DFT results

| compound | system | theory | remark | E$_{TS}$ relative to the separated reactants [eV] |
|---|---|---|---|---|
| methyl-terminated amorphous SiO$_{2}$ with residual OH (2.8 Si-CH$_{3}$ and 1.4 OH per nm²), a model of SiOCH | reaction [C2H3O2]* + Ru(C6H6)(chd) → [C2H3O2]Ru(C6H6)* + chd (Ru(C6H6)(chd) = (benzene)(1,3-cyclohexadiene)ruthenium) at a full inhibitor layer of acetic acid (bound by AcOH + OH* → C2H3O2* + H2O; 0.7 per nm²), 1.45 nm² supercell | r²SCAN+rVV10 | not checked against measurements; from a constrained structure, not a true saddle; one patch of a glass that a learned potential made; the products lie above the transition state; the slab may have a lower form | 2.57 |